Simulation summary

GGA-PBEsol gives Sn substituting for Al (site 1 of 2) in Ga2AlP3 [Pm] (1 in 4) a substitution energy of 1.99 eV.
HSE06 hybrid DFT predicts that aluminum at the silicon position in Ba2Ga3Si [P-6m2] (1 out of 4) has a substitution energy of 0.02 eV.
DFT-LDA predicts that Li substituting for Ni in B20 NiSi [P213] (1 in 16) (remark: doubtful: it includes the strain energy of another functional's geometry) has a substitution energy of 1.20 eV.
r2SCAN meta-GGA predicts that Sb substituting for Mo in WMoS2Te2 [R3m] (1 in 4) (remark: doubtful: it includes the strain energy of another functional's geometry) has a substitution energy of 4.08 eV.
GGA-PBEsol predicts that palladium at the copper position in YCuOSe [P4/nmm] (1 out of 8) has a substitution energy of 0.38 eV.
HSE06 hybrid DFT predicts that rhenium at the silicon position in rutile-type SiO2 (1 out of 16) has a substitution energy of 6.36 eV.
r²SCAN+rVV10 predicts that Ru substituting for Fe in FeF3 [I41/amd] (1 in 8) has a substitution energy of 3.17 eV.
r²SCAN+rVV10 gives gold at the ruthenium position in YRuP [P-62m] (1 out of 9) a substitution energy of 0.71 eV.